With r2SCAN meta-GGA, we obtain for Pd$_4$MnMg$_2$Sb [R$\bar{3}$m] a field gradient Vzz (Mg) of 0.07 ×10²¹ V/m², a field gradient's asymmetry (Mg) of 0.00, a quadrupole coupling size (Mg) of 0.336 MHz, a highest NQR line (Mg) of 0.101 MHz, a field gradient Vzz (Mn) of 0.23 ×10²¹ V/m² and a field gradient's asymmetry (Mn) of 0.00.
Calculations on Pd$_2$YGeSi [P4/nmm] with r2SCAN meta-GGA yield a volume of 18 Å³/atom.
Calculations on CrCuS$_2$ [R3m] with r2SCAN+SOC yield a magnetic anisotropy constant of -0.40 MJ/m³ and a magnetic anisotropy energy of -0.16 meV per magnetic atom.
With r2SCAN meta-GGA, we obtain for GaIrRhSc [F$\bar{4}$3m] an absorption of a small sphere in water (400 to 700 nm) of 15 μm²/μm³ and an absorption of a small sphere in water (700 to 1350 nm) of 4.1 μm²/μm³.